| Compound | Method | Theoretical bandgap energy [eV] |
|---|---|---|
| double perovskite MgCa2TeO6 | DD-r2SCANH with spin-orbit coupling | 6.78 |